MgHg3O2S2 (space group C2) was studied in r2SCANh (remark: doubtful: it includes the strain energy of another functional's geometry), where its ΔH_mix relative to Hg2OS (I-42d) and Mg2OS (I-42d) equals -9.091 meV atom⁻¹.